Q: What does GGA-PBE give for Er5Ni2Bi (I4/mcm, #140)?
A: The ΔE_f is -0.5 eV atom⁻¹.